Calculated properties

ωB97M-V//ωB97X-D3(BJ) gives gaseous Cr(CO)4 (name: tetracarbonylchromium) an electronic energy of the quintet relative to the singlet of 0.32 eV. PBE0-D3(BJ)//ωB97X-D3(BJ) predicts that gaseous CoH2Cl (name: chlorodihydridocobalt) (remark: a ground state's spin is unsure; a species has a lower, rearranged form) has an electronic energy of the quintet relative to the singlet of -0.13 eV. PBE0-D3(BJ)//ωB97X-D3(BJ) predicts that gaseous FeBr2(CO)4 (name: dibromotetracarbonyliron) has an electronic energy of the quintet relative to the singlet of 0.91 eV.